First-principles data

4H-carborundum, N–F defect pair (N_{i}–F_{C}), 4H polytype, charge +1, spin 1/2, on the hexagonal site of C, about Cs symmetry, nucleus: C with 4 Si at 1.85 to 1.89 Å, 2.64 Å from the atom with the most spin, mean of 2 alike | DD-PBE0 on HSE06 geometries (remark: a lower, rearranged state exists) | isotropic HFCC for ¹³C: 2.81 MHz | dipolar ¹³C hyperfine coupling constant T (A∥ = a_iso + 2T): 2.60 MHz | net spin within the atom's Voronoi cell: 0.018 electrons
C [Fd-3m], Cl on C's site, charge 0, spin 3/2, about C2v symmetry, nucleus: C with 4 C at 1.52 to 1.55 Å, 4.58 Å from the atom with the most spin, mean of 2 alike | PBEsol on HSE06 geometries (remark: the ground state is unsure) | isotropic HFCC for ¹³C: 10.6 MHz | dipolar ¹³C hyperfine coupling constant T (A∥ = a_iso + 2T): 0.87 MHz | net spin within the atom's Voronoi cell: 0.026 electrons